First-principles data

Calculations on B4P2BiSb [P-4m2] with MS0 yield a hole effective mass (harmonic mean over directions) of 0.246 mₑ.